Computed values

| Crystal | Symmetry | Case | Functional | Remark | Result |
|---|---|---|---|---|---|
| 2H-molybdenum(IV) sulfide | P63/mmc | H-Ti pair (H_i–Ti_Mo) | hybrid DFT (HSE06) | - | transition level ε(0/−1) measured from the VBM 0.14 eV; transition level ε(0/−1) measured down from the CBM 1.19 eV |
| Ir2Ni5Co2 | P-1 | Mössbauer signal from 193Ir nuclei | DFT (r2SCAN) | - | Ir Mössbauer ΔE_Q 0.27 mm/s; principal EFG component V_zz at the Ir site 1.71 ×10²¹ V/m²; asymmetry parameter of the electric field gradient at Ir 0.32 |
| cotunnite-type thorium(IV) sulfide | - | - | DFT (r2SCAN) | - | effective mass of the hole polaron 0.77 m0 |
| MgSiAsP | I212121 | - | DFT (r2SCAN) | - | rms displacement u_rms of Mg along [100] at T = 298 K 0.103 Å; rms displacement of Mg along the b axis at 298 K 0.103 Å; r.m.s. amplitude of thermal vibration of Mg along the c-axis at T = 298 K 0.122 Å; rms displacement u_rms of Si along [100] at T = 298 K 0.085 Å; rms displacement of Si along the b axis at 298 K 0.085 Å; r.m.s. amplitude of thermal vibration of Si along the c-axis at T = 298 K 0.084 Å |
| Ir4RhCr3 | I4/mmm | - | DFT (r2SCAN) | - | principal EFG component V_zz at the Ir site 6.48 ×10²¹ V/m²; asymmetry parameter of the electric field gradient at Ir 0.48; abs(C_Q) for Ir 128 MHz; highest Ir NQR frequency 66.4 MHz |
| SrCaIrO6 | P-31c | 193Ir Mössbauer spectrum | DFT (r2SCAN) | - | Ir Mössbauer ΔE_Q 1.00 mm/s; principal EFG component V_zz at the Ir site 6.52 ×10²¹ V/m²; asymmetry parameter of the electric field gradient at Ir 0.00 |
| diamond cubic Si | Fd-3m | interstitial F next to interstitial H | hybrid DFT (HSE06) | shallow levels aren't counted | equilibrium charge state over the whole gap 0 e |
| TiF2 (titanium(II) fluoride) | Pc | - | hybrid DFT (HSE06) | - | calculated band gap E_g 1.83 eV |
| Ba2MgO3 | C2/c | holes | HSE06+SOC | - | peak relaxation-time-normalized power factor at 300 K 11 ×10¹⁰ W/(m K² s); peak relaxation-time-normalized power factor at 600 K 15 ×10¹⁰ W/(m K² s); peak relaxation-time-normalized power factor at 900 K 16 ×10¹⁰ W/(m K² s) |
| Ti8Ir2Ga | C2/m | 193Ir Mössbauer spectrum | DFT (r2SCAN) | - | Ir Mössbauer ΔE_Q 0.70 mm/s; principal EFG component V_zz at the Ir site 4.52 ×10²¹ V/m²; asymmetry parameter of the electric field gradient at Ir 0.06 |
| Fddd BaAu2P4(011) on Fd-3m Si(111) | - | - | r2SCAN+rVV10 | - | work of separation (WoS) 1.76 J/m^2; potential step due to the interface dipole -0.31 eV |
| Ir2WV | Cmmm | - | DFT (r2SCAN) | - | asymmetry parameter of the electric field gradient at W 0.03 |
| LaMn4Al8 | I4/mmm | - | r2SCAN+SOC | - | orbital magnetic moment of manganese with spins along c 0.020 μB; manganese orbital moment m_orb for S ∥ a 0.013 μB |
| 15R-carborundum | - | conduction-band electrons | HSE06+SOC | - | S (600 K, doping 1e+20 cm⁻³) -176 μV K⁻¹ |
| BaEuO2H2Cl2 | P3m1 | - | r2SCAN+SOC | - | magnetocrystalline anisotropy K 0.39 MJ/m³; magnetocrystalline energy 0.38 meV per magnetic atom |
| PtCoCaGe2 | I-4m2 | - | r2SCAN+SOC | - | orbital magnetic moment of cobalt with spins along c 0.046 μB; Co orbital moment for magnetization along [1 −1 0] 0.058 μB |
| rhombohedral lanthanum aluminum oxide | R-3c | Hf-Hf pair (Hf_Al–Hf_Al) | PBE0 | the host may rearrange around Hf_Al–Hf_Al(0) | transition level ε(+2/0) measured from the VBM 5.29 eV |
| Ga2AuPdBa | P4/nmm | - | DFT (r2SCAN) | - | abs(C_Q) for Au 55.4 MHz; highest Au NQR frequency 27.7 MHz |
| IrSc3Ge3 | Cmcm | Mössbauer signal from 193Ir nuclei | DFT (r2SCAN) | - | Ir Mössbauer ΔE_Q 1.58 mm/s; principal EFG component V_zz at the Ir site 9.79 ×10²¹ V/m²; asymmetry parameter of the electric field gradient at Ir 0.53 |
| CsAlF4·2H2O | C2/c | at 300 K | DFT (r2SCAN) | - | percentage contribution of four-phonon processes to the scattering of heat-carrying phonons 11; off-diagonal contribution to lattice thermal conductivity in percent 35 |
| Al4Fe5V | P4/mmm | - | r2SCAN+SOC | - | magnetocrystalline anisotropy K -0.076 MJ/m³; magnetocrystalline energy -0.020 meV per magnetic atom |
| IrPdSr3O6 | C2/c | - | DFT (r2SCAN) | - | principal EFG component V_zz at the Ir site -25.3 ×10²¹ V/m²; asymmetry parameter of the electric field gradient at Ir 0.78; abs(C_Q) for Ir 500 MHz; highest Ir NQR frequency 274 MHz |
| PdSrBaO3 | Imm2 | - | DFT (r2SCAN) | - | electron polaron effective mass 1.2 m0 |
| La2Sn5 on Ge(001) | - | - | DFT (r2SCAN) | - | interfacial energy γ 0.23 J/m^2 |
| Ti3CoPt2 | P4/mmm | - | r2SCAN+SOC | - | magnetocrystalline anisotropy K -0.87 MJ/m³; magnetocrystalline energy -0.24 meV per magnetic atom |
| InCu2F8 | I422 | - | hybrid DFT (HSE06) | - | calculated band gap E_g 0.25 eV |
| Ga2InAuSr | Imm2 | - | DFT (r2SCAN) | - | principal EFG component V_zz at the Au site -11.7 ×10²¹ V/m²; asymmetry parameter of the electric field gradient at Au 0.05 |
| HfP2 (hafnium diphosphide) | Pnma | - | r2SCAN+SOC | The undoped crystal's own electrons and holes change the coefficient by 10 μV/K or more up to 10²¹ per cm³ at 300 K, up to 10²¹ at 600 K and up to 10²¹ at 900 K, and the second set's often at heavier doping and lower temperature too. Those values, of which some even have their sign reversed, hang on the overlap, and on giving electrons and holes the same relaxation time. r2SCAN can close a real gap. HSE06 gives these bands no gap | intrinsic c-axis thermopower at 300 K -5 μV K⁻¹; intrinsic c-axis thermopower at 600 K -7 μV K⁻¹; intrinsic c-axis thermopower at 900 K -9 μV K⁻¹ |
| CaAu2ZnGa2 | P-3m1 | 197Au Mössbauer spectrum | DFT (r2SCAN) | - | Au Mössbauer ΔE_Q 1.45 mm/s; principal EFG component V_zz at the Au site 13.7 ×10²¹ V/m²; asymmetry parameter of the electric field gradient at Au 0.00 |
| SbOF3 | P-1 | native F interstitial, in equilibrium with the phases into which the crystal would decompose | r2SCAN+rVV10 with HSE06 band edges | - | charge-state +1 formation energy (E_F at the VB maximum) 0.58 eV |
| Fm-3m PbTe(111) on P63mc ZnS(0001)A [4H polytype] | - | - | r2SCAN+rVV10 with HSE06 band edges | this method missed its lab check | CBO (film − the substrate) -1.19 eV |
| Au2Hf2Mg | P4/mbm | - | DFT (r2SCAN) | - | abs(C_Q) for Hf 1435 MHz; highest Hf NQR frequency 302 MHz; principal EFG component V_zz at the Au site 15.8 ×10²¹ V/m²; asymmetry parameter of the electric field gradient at Au 0.65; abs(C_Q) for Au 209 MHz; highest Au NQR frequency 112 MHz |